{"formula": "MgCuAgZn6", "sg": "Cm", "case": "-0.75% biaxial strain in the (010) plane", "xc": "PBEsol", "density of states within about 0.2 eV of the Fermi level [states/eV per atom]": 0.250, "energy relative to the unstrained cell [meV/atom]": 0.645, "mean in-plane stress, positive in tension [GPa]": -0.991}